Computed values

r2SCAN, for its lowest face run on cesium scandium zirconium nitride CsSc₄Zr₈N₁₅ (space group C2/m, No. 12) finished: surface energy = 0.25 J/m², ionisation energy of the face = 3.48 eV
r2SCAN, for its lowest face run on intermetallic Re₆ZnAl₂ (space group I4/mmm, No. 139) finished: surface energy = 2.19 J/m², work function = 4.03 eV
r2SCAN, for its lowest face run on Mo₂Ta₂NaC₄F (space group P4/nmm, No. 129) finished: surface energy = 0.32 J/m², work function = 3.02 eV